DFT results

Within HSE06, Ge3O4(110) surface (Pbam, orthorhombic) (outermost layer Ge, subsurface O, from the bulk band edges) is found to have an ionization potential of 5.52 eV.
The (001) surface of BaFe2(SeO3)4 (P2/c) (ending in O (out of SeO) over half a plane of Ba, Se (out of SeO) and O, from the bulk band edges) was studied in HSE06, where its ionization potential equals 7.28 eV.
ordered In0.875Ga0.125P(100) surface (F-43m, cubic) (outermost layer half a plane of In, subsurface 4 P, from the bulk band edges) was studied in r²SCAN+rVV10, where its ionization potential equals 4.89 eV.
Within r2SCAN, wurtzite aluminum phosphide(21-30) surface (outermost layer AlP, subsurface AlP, from the bulk band edges) is found to have an ionization potential of 5.84 eV.
RbVF4·2H2O(11-1) surface (C2/c, monoclinic) (outermost layer Rb, subsurface H, from the bulk band edges) was studied in HSE06, where its ionization potential equals 5.49 eV.
Ag2SnTeS2(010) surface (Cmc2_1, orthorhombic) (outermost layer 2 Ag, subsurface 2 S, from the bulk band edges) was studied in r²SCAN+rVV10, where its ionization potential equals 5.53 eV.
Within r2SCAN, BaSi(PO4)2(11-2) surface (C2/m, monoclinic) (outermost layer O, subsurface O and 2 O, from the bulk band edges) is found to have an ionization potential of 8.02 eV.
Cu2CdSiTeSe3(001) surface (Cm, monoclinic) (outermost layer half a plane of Cu, subsurface Te, from the bulk band edges) was studied in r2SCAN, where its ionization potential equals 4.56 eV.
Within HSE06, Ba2Cu2CoO2S2(101) surface (I4/mmm, tetragonal) (outermost layer half a plane of Ba, subsurface Cu, from the bulk band edges) is found to have an ionization potential of 4.09 eV.
Within r2SCAN, orthorhombic perovskite bismuth indate(100) surface (Pna2_1, orthorhombic) (outermost layer O, subsurface O and Bi, from the bulk band edges) is found to have an ionization potential of 6.39 eV.
Within HSE06, the (01-11) surface of Ba3SrNb2O9 (P-3m1) (ending in half a plane of BaO over Ba, from the bulk band edges) is found to have an ionization potential of 4.57 eV.
The (100) surface of MgCuAs (P4/nmm) (ending in MgCuAs over MgCuAs, from the bulk band edges) was studied in HSE06, where its ionization potential equals 4.20 eV.
Sr6Fe(CN2)2N3(010) surface (P2_12_12, orthorhombic) (outermost layer half a plane of N, subsurface C, N, Sr, Sr, SrN, FeN, SrN, Sr, Sr, N, C, 2 N and C, from the bulk band edges) was studied in r2SCAN, where its ionization potential equals 2.79 eV.
Within HSE06, Ba2P2TeO9(001) surface (P-1, triclinic) (outermost layer O, subsurface Ba, from the bulk band edges) is found to have an ionization potential of 7.11 eV.
A (010)-oriented surface of scandium vanadate (ScVO4) (Cmcm, orthorhombic) (outermost layer half a plane of Sc, subsurface 2 O, from the bulk band edges) was studied in r2SCAN, where its ionization potential equals 8.88 eV.
BaSrMnWO6(110) surface (F-43m, cubic) (outermost layer 2 O, subsurface BaSrMnWO2, from the bulk band edges) was studied in r²SCAN+U, where its ionization potential equals 5.00 eV.
Within r2SCAN, Cu2ZnSiSe2S2(113) surface (Fmm2, orthorhombic) (outermost layer Se, subsurface Si, from the bulk band edges) is found to have an ionization potential of 5.14 eV.
Within r2SCAN, Ba2CaUO6(010) surface (P2_1/c, monoclinic) (outermost layer O, subsurface O and Ba2CaUO2, from the bulk band edges) is found to have an ionization potential of 5.86 eV.
ilmenite CoMnO3(10-14) surface (outermost layer O, subsurface 2 O, from the bulk band edges) was studied in HSE06, where its ionization potential equals 7.18 eV.
BaNb2N4(010) surface (Cc, monoclinic) (outermost layer N, subsurface Nb, from the bulk band edges) was studied in r2SCAN, where its ionization potential equals 4.73 eV.
Within HSE06, the (11-1) surface of Ag3VO4 (C2/c) (ending in half a plane of Ag over O, from the bulk band edges) is found to have an ionization potential of 6.23 eV.
Within HSE06, CaBi2O4(001) surface (C2/m, monoclinic) (outermost layer O, subsurface Bi, from the bulk band edges) is found to have an ionization potential of 6.27 eV.
Within r2SCAN, the (021) surface of Mg2Nb2O7 (C2/m) (ending in O over O, from the bulk band edges) is found to have an ionization potential of 8.64 eV.
C13H11CdCl2NO5(001) surface (P2_1, monoclinic) (outermost layer Cl, subsurface Cl and Cd, from the bulk band edges) was studied in HSE06, where its ionization potential equals 8.34 eV.
Within r²SCAN+rVV10, Mg2CdSeS2(100) surface (Cmc2_1, orthorhombic) (outermost layer MgS, subsurface MgS, from the bulk band edges) is found to have an ionization potential of 6.59 eV.
stannite CuZn2InS4(001) surface (outermost layer half a plane of Zn, subsurface 2 S, from the bulk band edges) was studied in r2SCAN, where its ionization potential equals 5.01 eV.
Within r2SCAN, α-silver(II) fluoride(001) surface (Pbca, orthorhombic) (outermost layer F, subsurface Ag, from the bulk band edges) is found to have an ionization potential of 7.46 eV.
The (001) surface of Y2CoF8 (C2/m) (ending in F (out of 3 F) over Co, from the bulk band edges) was studied in r²SCAN+U, where its ionization potential equals 8.82 eV.
Within r²SCAN+rVV10, the (101) surface of TlCdBr3 (Pnma) (ending in Br over Tl, from the bulk band edges) is found to have an ionization potential of 6.63 eV.
ordered In0.25Al0.75Sb(110) surface (P-43m, cubic) (outermost layer Al2Sb2, subsurface InAlSb2, from the bulk band edges) was studied in r²SCAN+rVV10, where its ionization potential equals 5.03 eV.
Within r2SCAN, the (111) surface of CuZrF6 (P-1) (ending in F over 2 F, from the bulk band edges) is found to have an ionization potential of 7.27 eV.
Within r2SCAN, the (100) surface of Zn2Ti3O8 (C2/m) (ending in Zn over 4 O, from the bulk band edges) is found to have an ionization potential of 6.89 eV.